Simulation summary

Task: estimate the HSE06+D3(BJ) result for a free-standing 2D crystal of CaSb₂O₄ [C2/m, monoclinic] (2 monolayers).
Answer: theoretical direct band gap 4.085 eV and reciprocal of the direction-averaged inverse hole effective mass 1.190 m0

Q: What does HSE06 give for Ni₄Ag₃In₃ [P3̄m1, trigonal]?
A: The electronic DOS in a window of about ±0.4 eV centered on the Fermi energy is 0.390 states/eV per atom.

Task: estimate the EV93 result for CdZn₄S₃Te₂ [Imm2, orthorhombic].
Answer: electron effective mass m* 0.18 m0

Task: estimate the r2SCAN result for neutral Va_{Pt} (next to 8 Pt and 4 Y) in YHfPt₆ [P4/mmm, tetragonal] (32-site supercell, all Δμ = 0 relative to the elemental phases).
Answer: E_form 1.81 eV

Q: What does PBEsol give for Al₅AsSb₄ [Imm2, orthorhombic]?
A: The theoretical widest band gap in the vicinity of the Fermi level is 0.913 eV and the theoretical energy of the lowest unoccupied state relative to the highest occupied state is 0.913 eV.

Task: estimate the PBEsol+D3 result for In₃Al₂PSb₄(112̄0) [R3m, rhombohedral] (8.8 Å thick film) (remark: doubtful: it includes the strain energy of another functional's geometry).
Answer: surface energy γ 0.65 J/m2

Q: What does MS2 give for Sb₄SiSe₄S₄ [Imm2, orthorhombic]?
A: The optical absorption threshold at 10 per micron is 1.775 eV, the reflectance R at λ = 589 nm is 37.98 %, the refractive index at a wavelength of 589 nm is 4.123, the extinction coefficient at 589 nm is 0.590, the refractive index at a wavelength of 193 nm is 1.293 and the extinction coefficient at 193 nm is 1.798.

Task: estimate the PBEsol+D3(BJ) result for SrTe3 [P-421m].
Answer: theoretical direct band gap 0.619 eV

Task: estimate the rSCAN result for neutral Liᵢ in BaOsTeO₆ [P312, trigonal] (27-site supercell, all Δμ = 0 relative to the elemental phases) (remark: doubtful: it includes the strain energy of another functional's geometry).
Answer: E_form -1.83 eV

Q: What does r2SCAN+D3(BJ) give for a sheet of Hf3TiS4Se4 [Cm] (2 layers)?
A: The reciprocal of the direction-averaged inverse hole effective mass is 0.199 m0.

Task: estimate the HISS result for InSnBr₃(112̄0) [R3c, rhombohedral] (8.0 Å thick film).
Answer: theoretical bandgap energy 3.19 eV

Task: estimate the r2SCAN result for neutral Hᵢ in Si₁₁C₃ [Cm, monoclinic] (simulation box of 42 atoms).
Answer: maximum change in position of a host atom 0.778 Å

Task: estimate the MACE-MPA-0 (machine-learned potential) result for a neutral Cu vacancy in CuRh2O4 [Fd-3m] (28-atom cell, from the pure elements).
Answer: E_form 0.87 eV

Task: estimate the r2SCAN result for Mg5PtZn4 [P4/mmm] (remark: doubtful).
Answer: electronic DOS in a window of about ±0.4 eV centered on the Fermi energy 0.250 states/eV per atom

Task: estimate the r2SCAN+rVV10 result for neutral Va_{Cs} in CsICl₆ [R3̄m, rhombohedral] (32-site supercell, all Δμ = 0 relative to the elemental phases).
Answer: E_form 6.02 eV

Q: What does PBEsol give for Sn_{Mg} (13-fold site) in Mg₆PtGa₂ [P31m, trigonal] (1 of 36 replaced)?
A: The lattice parameter along the a axis is 7.730 Å, the unit cell dimension c is 3.316 Å, the doped-site bond distance d_avg, averaged over the 13 nearest neighbours is 3.114 Å and the per-atom volume change ΔV/V_0 is 0.758 %.

Q: What does HSE06 give for Ti₄MoN₄(100) [I4/m, tetragonal] (9.9 Å thick film) (remark: doubtful: it includes the strain energy of another functional's geometry)?
A: The surface energy γ is 2.45 J/m2.

Task: estimate the LDA result for Bi_{Sb} (4-fold site) in Sr₂PdCu₄Sb₃ [C222, orthorhombic] (1 of 9 replaced) (remark: doubtful: it includes the strain energy of another functional's geometry).
Answer: substitution energy 0.60 eV

Task: estimate the r2SCAN result for Sc substituting for Hf in HfTiCu3 [P4/nmm] (1 in 8).
Answer: lattice parameter along the a axis 3.201 Å, unit cell dimension c 14.22 Å, doped-site bond distance d_avg, averaged over the 10 nearest neighbours 2.729 Å and per-atom volume change ΔV/V_0 0.014 %

Q: What does r2SCAN give for neutral Mn_{Pt} in MnCoPtZn [F4̄3m, cubic] (simulation box of 32 atoms)?
A: The electronic DOS in a window of about ±0.4 eV centered on the Fermi energy is 0.590 states/eV per atom, the spin polarisation in the vicinity of the Fermi level is -34.63 %, the net spin magnetization integrated over the cell is 45.1 μ_B and the highest spin moment of any atom is 3.846 μ_B.

Task: estimate the HSE06 result for the (110) surface of Cs2KRhF6 [Fm-3m] (6.4 Å film).
Answer: conduction band minimum below the vacuum level 1.37 eV

Task: estimate the r2SCAN result for Ni_{Al} in C11b Cr₂Al [I4/mmm, tetragonal] (Ni doping level: 20%).
Answer: lattice parameter along the a axis 2.917 Å, unit cell dimension c 8.560 Å, doped-site bond distance d_avg, averaged over the 14 nearest neighbours 2.686 Å and per-atom volume change ΔV/V_0 -1.704 %

Task: estimate the PBEsol result for orthorhombic barium vanadium trisulfide(110) (11.5 Å thick film).
Answer: magnetic moment per atom 0.09 μB per atom

Q: What does HSE06 give for S_{As} in In₃AlAsSb₃ [Amm2, orthorhombic] (1 of 4 replaced)?
A: The theoretical energy of the lowest unoccupied state relative to the highest occupied state is 0.000 eV.